First-principles data

According to hybrid DFT (HSE06), a two-dimensional crystal of Cu<sub>2</sub>Sb<sub>2</sub>Se<sub>5</sub> has an average DOS within approximately ±0.4 eV of the Fermi level of 0.447 states/eV per atom.